We ran PBE0-D3(BJ)/SMD//B3LYP-D4 on F⁻ attack on SiF₃-H in water with cleavage of the Si–H bond (3 extra explicit H2O, [etchant] = 1 M, associative pathway) (remark: this method missed its lab check) and found that its ΔG‡ at 25 °C (maximum rise in G from the reactants or any prior minimum) is 66.2 kJ mol⁻¹ and its log10 of the reaction rate per bond in 1/s from the Eyring equation at 25 °C with 1 M etchant is 1.2. We ran HSE06 on r2SCAN geometries on a metal with a share of the trapped electrons at interstitial H (charge -1; with two electrons trapped on metals) in amorphous InZnO_x (In/Zn = 1/5) (remark: such values missed their lab check, which had only other elements; a learned potential made the glass; most sites may ionize in a larger cell; some sites include a lasting rearrangement of the glass; most sites are probably less stable than at charge +1) and found that its site-averaged magnitude of C_Q for ¹¹⁵In (5 sites with In in that position) is 253 MHz, its minimum magnitude of the ¹¹⁵In quadrupolar coupling constant C_Q over 5 In sites is 128 MHz, its ¹¹⁵In nuclear quadrupole coupling constant C_Q (absolute value, maximum over 5 indium sites) is 348 MHz and its standard deviation (1σ) of the magnitude of the ¹¹⁵In quadrupolar coupling constant C_Q over 5 In sites is 104 MHz. When a freestanding 0.59 nm thick membrane with (101) surface orientation, made of molybdenum disilicide (MoSi₂) in I4/mmm, #139 (atomic layers: 6, termination: Si on Mo (both surfaces), as-cut outer layer spacing: 0.99 Å) is calculated with RPBE on rescaled r2SCAN geometries (remark: not checked against measurements), the excess energy with respect to bulk at 0 K is 0.594 eV per atom and the excess energy per unit nominal surface area at 0 K is 2.07 J/m2. When the reaction N-H* + AlMe3 → N-AlMe2* + CH4 (first ligand exchange) on NH₂- and H-passivated Si(100)-2×1 with one of each per dimer, lined up on opposite sides of the dimer row (1.18 nm² supercell) is calculated with transition-state theory on HSE06-D3(BJ)//r2SCAN+rVV10 with a CCSD(T) cluster correction (remark: r2SCAN+rVV10 missed its lab check on barriers), the log10 reaction rate (s⁻¹ per free site, from the gas, 1 Torr, 300 °C) is 0.3, the log10 reaction rate (s⁻¹ per free site, from the gas, 1 Torr, 400 °C) is 0.2, the log10 of the rate constant (s⁻¹) for reaction from the adsorbed state at 100 °C is -3.5, the log10 of the rate constant (s⁻¹) for reaction from the adsorbed state at 200 °C is -0.1, the log10 of the rate constant (s⁻¹) for reaction from the adsorbed state at 300 °C is 2.2 and the log10 of the rate constant (s⁻¹) for reaction from the adsorbed state at 400 °C is 3.8.